rhombohedral Cr2Hf3N5 in R-3m by DFT-PBEsol => computed band gap Eg 0.00 eV
monoclinic In5SbAs4 in Cm by DFT-PBE => ΔHf -0.21 eV atom⁻¹
tetragonal Nb2TaSbO10 in P4mm by DFT-PBEsol => calculated density 4.120 g cm⁻³, ⟨dNN⟩ 1.901 angstrom, a 5.266 angstrom, unit cell dimension c 9.426 angstrom, mean distance between the antimony site and the 5 closest atoms 1.917 angstrom
orthorhombic AlCoLi2F7 in Imma by PBE+U => largest on-site spin moment 2.800 μ_B
orthorhombic Ti2ZrHfO8 in C222, -0.8% strain applied along the [001] axis by MACE-MPA-0 (machine-learned potential) => strain-induced change in total energy 0.399 meV atom⁻¹, uniaxial stress (tension positive) -1.206 GPa
InAlAsSb in Pm, +1.5% uniaxial strain along [100] by DFT-PBEsol => volume per atom 28.8 Å³ per atom
monoclinic Ge7Si in Cm by DFT-PBEsol => ΔHf 0.02 eV atom⁻¹
titanium nitride by DFT-PBE => DOS within ~0.2 eV of EF 0.426 states/eV per atom, Fermi-surface average of vF 7.000 10⁵ m/s
trigonal BiInSe in P3m1, biaxial ε∥ = +1.6%, (0001) plane by PBE+D3(BJ) => a 4.162 angstrom, unit cell dimension c 22.30 angstrom, calculated density 7.996 g cm⁻³, ⟨dNN⟩ 2.974 angstrom, minimum first-shell coordination distance d_min of In 2.823 angstrom, maximum first-shell In–neighbour separation r_max 3.182 angstrom
PtIn2 in Fm-3m, at 1 GPa by DFT-PBEsol => a 6.355 angstrom, calculated density 10.99 g cm⁻³, ⟨dNN⟩ 2.752 angstrom, minimum first-shell coordination distance d_min of In 2.752 angstrom, maximum first-shell In–neighbour separation r_max 2.752 angstrom, volume change -0.871 %; vs measured: PtIn2 (cubic, Fm-3m) at ambient pressure: a = 6.366 Å; PtIn2 (damiaoite, Fm-3m) at ambient pressure: density = 10.94 g/cm³
orthorhombic HfGeTi2O8 in Pmm2, biaxial ε∥ = -3%, (001) plane by r2SCAN+rVV10 => hole effective mass mh* harmonically averaged over directions 2.386 m_0, strain-induced change in total energy 25.41 meV atom⁻¹, average of the two in-plane principal stresses (tension taken as positive) -12.12 GPa
orthorhombic GaInScN3 in Imm2 by optB88-vdW => vt (polycrystal) 3.121 km/s, θD from elastic constants 429.7 K